Task: estimate the PBEsol+DMFT result for a neutral Ti antisite on the Cu site in cubic TiCo4Cu (F-43m, #216) (24-atom host supercell).
Answer: maximum long-time d-shell magnetic moment in the paramagnetic phase 0.435 Bohr magnetons and largest equal-time local magnetic moment of any d shell 1.625 Bohr magnetons

Task: estimate the PBEsol+DMFT result for MgCuAgTiS4 (I-4).
Answer: maximum long-time d-shell magnetic moment in the paramagnetic phase 0.000 Bohr magnetons and largest equal-time local magnetic moment of any d shell 1.480 Bohr magnetons

Q: What does PBEsol+DMFT give for a Sb atom occupying a Sn lattice site in cubic MgRuIrSn (F-43m, #216) (x_Sb = 25%)?
A: The maximum long-time d-shell magnetic moment in the paramagnetic phase is 0.000 Bohr magnetons and the largest equal-time local magnetic moment of any d shell is 1.356 Bohr magnetons.

Q: What does PBEsol+DMFT give for Cu3Au-type VPt3?
A: The maximum long-time d-shell magnetic moment in the paramagnetic phase is 1.297 Bohr magnetons, the largest equal-time local magnetic moment of any d shell is 2.191 Bohr magnetons and the quasi-particle mass in units of the bare band mass is 2.038.

Task: estimate the PBEsol+DMFT result for the (10-10) surface of trigonal IrCo (P-3m1, #164) (9.2 Å slab).
Answer: maximum long-time d-shell magnetic moment in the paramagnetic phase 1.228 Bohr magnetons, largest equal-time local magnetic moment of any d shell 1.772 Bohr magnetons and quasi-particle mass in units of the bare band mass 2.200

Q: What does PBEsol+DMFT give for tetragonal Pb2FeNbO6 (I4/mmm, #139) (remark: not the ground state)?
A: The maximum long-time d-shell magnetic moment in the paramagnetic phase is 4.663 Bohr magnetons and the largest equal-time local magnetic moment of any d shell is 4.694 Bohr magnetons.

Task: estimate the PBEsol+DMFT result for tetragonal FeSi2.
Answer: maximum long-time d-shell magnetic moment in the paramagnetic phase 0.164 Bohr magnetons and largest equal-time local magnetic moment of any d shell 1.570 Bohr magnetons

Task: estimate the PBEsol+DMFT result for the (101) surface of tetragonal FePt2 (I4/mmm, #139) (13.2 Å slab).
Answer: maximum long-time d-shell magnetic moment in the paramagnetic phase 2.894 Bohr magnetons and largest equal-time local magnetic moment of any d shell 3.046 Bohr magnetons